Calculated properties

Task: estimate the DFT-r2SCAN result for Ag2ZnPdF6 (P21/c).
Answer: elastic constant (C44) 19.8 GPa, elastic constant (C55) 32.3 GPa, elastic constant (C66) 16.7 GPa, elastic constant (C15) 29.9 GPa, elastic constant (C25) 16.0 GPa and elastic constant (C35) 7.6 GPa